formula; symmetry; system; theory; remark; migration barrier (in all three dimensions) [eV]; top of the highest hop in which the guest moves (above the lowest guest-vacancy pair) [eV]
RuAl; Pm3̄m; vacancy-mediated Fe diffusion, Ru-site substitutional–vacancy pair, vacancy also on the Ru site; RPBE on r²SCAN geometries; "not checked against measurements; an upper bound; activation energies built on it missed their lab check"; 2.15; 1.81